DFT results

Compound & Space group & Case & Method & Remark & Result \\
\hline
cubic strontium disilicide & - & - & r2SCAN + SOC & The undoped crystal's own electrons and holes change the coefficient by 10 μV/K or more up to 10²⁰ per cm³ at 300 K, up to 10²⁰ at 600 K and up to 10²⁰ at 900 K, and the second set's often at heavier doping and lower temperature too. Those values hang on the overlap, and on giving electrons and holes the same relaxation time. r2SCAN can close a real gap. HSE06 gives these bands a gap of 0.05 eV & n$_{i}$(300 K) 7e+19 cm^-3; n$_{i}$(600 K) 1.7e+20 cm^-3; n$_{i}$(900 K) 2.9e+20 cm^-3 \\
benitoite (TiBaSi$_{3}$O$_{9}$) & - & at 300 K & r²SCAN & - & third-order anharmonic force in classically sampled thermal configurations as a percent of the harmonic force 14; % of heat-carrying phonon scattering from 4ph processes 8; percentage of κ$_{lat}$ carried by phonon coherences 17 \\
Cu(C$_{4}$H$_{4}$N$_{2}$)(SCN) & P2$_{1}$ & - & r2SCAN+rVV10 and r2SCAN & - & maximum e$_{33}$ over all directions 0.25 C/m²; longitudinal d$_{max}$ 6.0 pC/N; largest shear piezoelectric modulus d 13.1 pC/N; magnitude of the hydrostatic piezoelectric coefficient d$_{h}$ 5.4 pC/N; longitudinal g$_{max}$ 137 mV m/N; maximum thickness-mode electromechanical coupling coefficient k_t² 2.7 % \\
Ta$_{2}$La$_{2}$O$_{7}$F$_{2}$ & C2/m & - & HSE06 & - & electronic part of the relative permittivity (ε$_{el}$) 3.81; optical index n 1.95; refractive index anisotropy (Δn) 0.098; sub-gap reflectivity R 0.104; electronic contribution to the polarizability 21.4 Å³ per formula unit \\